DFT results

Al2 As1 N1 (P3m1, no. 156) was studied in r2SCAN+D3(BJ), where its heat of formation equals -0.48 eV per atom. Ba3 Hf1 O9 Sn2 (P4/mmm, no. 123) was studied in r2SCAN, where its hole effective mass (harmonic mean over directions) equals 1.808 m_0. Within MS2, La1 Na1 O6 Ru2 (P4/mmm, no. 123) (remark: doubtful: it includes the strain energy of another functional's geometry) is found to have a heat of formation of -1.74 eV per atom. Nb2AlC MAX phase was studied in PBE, where its lattice parameter a equals 3.116 angstrom, its c lattice constant equals 13.93 angstrom, its density equals 6.374 g/cm3, its mean nearest-neighbour distance equals 2.358 angstrom, its distance from niobium to the closest atom in its first coordination shell equals 2.185 angstrom and its longest Nb–neighbour distance in the first coordination sphere equals 2.185 angstrom. In experiments on Nb2AlC (P63/mmc), a = 3.1, c = 13.8 Å (MAX phase) and the density is 6.44 g/cm³ (ceramic).